PBE run on EuSnN2 (P3m1), +1.6% biaxial strain in the (0001) plane finished: calculated E_gap = 0.00 eV
SevenNet-l3i5 (machine-learned potential) run on W3TaSi5 (Cm) (remark: without LO-TO splitting) finished: highest phonon wavenumber at q = 0 (without LO–TO splitting) = 445 cm^-1